Computed values

ordered Ta0.5Nb0.5C (space group P-6m2, No. 187) by SCAN (remark: doubtful) -> electronic density of states near the Fermi level (within about 0.4 eV) 0.367 states/eV per atom